Calculated properties

Crystal  Case  Functional  Remark  Result
a free-standing (110) film of 4 cation layers cut from polar orthorhombic (Pca21) Hf0.5Zr0.5O2  polar axis c, Hf and Zr in alternate planes, bare  r²SCAN+rVV10  not checked against measurements  effective coordination number in cation layer 1 from the surface, averaged over both faces 5.3; effective coordination number in cation layer 2 from the surface, averaged over both faces 6.6
vacuum-separated ZrO2 (110) slab containing 2 cation planes and constructed from the nonpolar orthorhombic structure (space group Pbcn)  pristine surface, fixed symmetry, indexed using lattice parameters 5.0, 5.6 and 5.2 Å  r²SCAN+rVV10  not checked against measurements; the Pbcn crystal isn't quite a minimum; keeps its phase only while its symmetry is held  effective coordination number in cation layer 1 from the surface, averaged over both faces 5.3
slab model of the monoclinic HfO2 (-101) surface (P21/c, free-standing, 8 cation layers)  1 × 3 O removed and 1 × 2 N added per 35 Å² of each surface  r²SCAN+rVV10  not checked against measurements  effective coordination number in cation layer 1 from the surface, averaged over both faces 4.9; effective coordination number in cation layer 2 from the surface, averaged over both faces 6.3; effective coordination number in cation layer 3 from the surface, averaged over both faces 6.8; effective coordination number in cation layer 4 from the surface, averaged over both faces 6.8
self-standing TiO2(001) film of 6 cationic layers derived from the bulk brookite structure  orientation given for a 9.2 × 5.4 × 5.1 Å bulk cell, each surface carrying 3 adsorbed H2O per 50 Å²  r²SCAN+rVV10  not checked against measurements  effective coordination number in cation layer 1 from the surface, averaged over both faces 5.2; effective coordination number in cation layer 2 from the surface, averaged over both faces 5.7; effective coordination number in cation layer 3 from the surface, averaged over both faces 5.8